formula & functional & remark & reaction energy for separately adsorbed reactants and products [eV] \\
\hline
elementary step CH3CO* + * → CH2CO* + H* on Ir(211) & RPBE//rev-vdW-DF2 & not checked against measurements & 0.13 \\
reaction (Cp)* → CHCHCHCHCH* on Si-terminated CoSi2(111) & optB88-vdW//rev-vdW-DF2 & not checked against measurements & -0.09 \\
surface reaction cyclo[C(CCH2)CHCHCHCH](ads) → cyclo[C(CCH)CHCHCHCH](ads) + H(ads) on IrAl(110) with mixed Al/Ir termination & optB88-vdW//rev-vdW-DF2 & not checked against measurements & -0.07 \\
reaction MoO2Cl2* + Al* → MoO2Cl* + AlCl* on the Mo(321) surface & rev-vdW-DF2 & this method puts whole depositions too far uphill & -0.20 \\